With r²SCAN, we obtain for Sn-site Zn (Zn_Sn) in SnIrNb6 [Pm-3] (1 in 4) a mean density of states in a window of roughly ±0.4 eV centred on E_F of 0.948 states/eV per atom.